{"formula": "ScSi2", "sg": "P21/m, No. 11", "xc": "AM05", "electronic DOS in a window of about ±0.4 eV centered on the Fermi energy [states/eV per atom]": 0.391}